Formula & Space group & Case & Theory & Remark & Result & experiment \\
\hline
Ge₃Se₄ & C2/m & under biaxial strain of -1.6% in the (010) plane & r²SCAN & - & volume 23 Å³/atom & - \\
Cl₂CrF₄La & I4/mmm & ferromagnetic (101) planes stacked antiferromagnetically & PBEsol+U & - & magnetic moment 0.0 μB/atom & - \\
BiO₄Y & I4₁/amd & - & DD-r2SCANH & - & computed smallest direct gap 2.845 eV & - \\
Co₅Si₃U & P4/mmm & under biaxial strain of +1.5% in the (001) plane & HISS & - & density of states within about 0.2 eV of the Fermi level 0.295 states/eV per atom; spin polarisation near the Fermi level -11.30 %; largest spin moment on one atom 2.153 μB & - \\
β-Cr₂N & P3̄1m & +3% [11̄00] uniaxial strain & r²SCAN & - & lattice constant a 4.868 Å; lattice constant c 4.314 Å; density 6.750 g/cm³; mean distance to the nearest neighbour 1.918 Å; shortest distance from Cr to its first shell of neighbours 1.907 Å; longest distance from Cr to its first shell of neighbours 1.956 Å & unstrained Cr2N (P-31m): density 6.51 g/cm³ (X-ray density); unstrained Cr2N (hexagonal, P-31m): a = 4.795, c = 4.469 Å \\
SiSn & P-3m1 & +1% uniaxial strain along [11-20] & r²SCAN & - & volume 27 Å³/atom & - \\
Al₅FeHf & P4/mmm & under biaxial strain of -3.6% in the (110) plane & GGA-PBEsol & - & energy relative to the unstrained cell 32.56 meV/atom; mean in-plane stress, positive in tension -9.227 GPa & - \\
Cu₂Se₃Si & P2₁/c & under biaxial strain of +1.5% in the (001) plane & HSE & doubtful: the k-points may have missed a band edge, or a crossing of bands & computed band gap 2.0 eV & - \\